Calculated properties

compound  case  method  remark  C_Q(⁷¹Ga) [MHz]
InGaZnO₄ (amorphous, low density, 4.75 g/cm³)  Ga atom (bonded to 4 O; 3.05 Å from the defect) at interstitial H (charge -1; as a hydroxyl; nearest metals Ga at 2.3 Å, In at 2.6 Å, Zn at 3.0 Å, Ga at 3.1 Å and In at 3.1 Å)  LAK on r2SCAN geometries  such values missed their lab check; a learned potential made the glass; metals trap two of the electrons, and in HSE06 such forms are almost never as stable as charge +1  -13.8